Computed values

α-cristobalite SiO2(101) with a single-silanol density of 4.9 nm⁻², band of the torsion of OH bonded to Si (one mode per cell) at the reacting site before the step O-HfI3* + NH3 → O-HfI2(NH2)* + HI (earlier: HfI4 binds at O-H and loses I as HI), lateral cell size 1.6 nm² | rev-vdW-DF2 (remark: such values missed their lab check in r2SCAN+rVV10) | ν̃_harm: 449 cm⁻¹